Simulation summary

Calculations on the (110) surface of Ca2SnO4 (space group Pbca) with r²SCAN yield an E_surf of 1.25 J m-2.
With r²SCAN, we obtain for the (102) surface of CsPd2P2 (space group I4/mmm) an E_surf of 0.47 J m-2.
Calculations on the (3-2-12) surface of Ru3OsSi4 (space group R3) with r²SCAN (remark: may be polar) yield an E_surf of 2.51 J m-2.
With r²SCAN+rVV10, we obtain for the KZnInSbAs(012) surface (space group Pnma, no. 62) an E_surf of 0.60 J m-2.
With r²SCAN, we obtain for the Y6Al2C(111) surface (space group Fm-3m, no. 225) an E_surf of 1.06 J m-2.
Calculations on the FrPbAt3(0001) surface (space group R-3c, no. 167) with r²SCAN+rVV10 yield an E_surf of 0.20 J m-2.
With r²SCAN, we obtain for the LiPd2Be15(0001) surface (space group P3m1, no. 156) an E_surf of 1.75 J m-2.
With r²SCAN, we obtain for the Pb2FeOsO6(110) surface (space group I4mm, no. 107) an E_surf of 0.91 J m-2.
Calculations on the NaCl-type lanthanum monoxide(111) surface with r²SCAN yield an E_surf of 1.14 J m-2.
With r²SCAN, we obtain for the germanium(II) sulfide(10-10) surface (space group P6_3mc, no. 186) (remark: perhaps lowered by a distortion) an E_surf of 0.12 J m-2.
Calculations on the (101) surface of LiIn2AsS2 (space group I-4m2) with r²SCAN yield an E_surf of 0.62 J m-2.
With r²SCAN, we obtain for the ReTcB4(011) surface (space group Pmma, no. 51) an E_surf of 3.23 J m-2.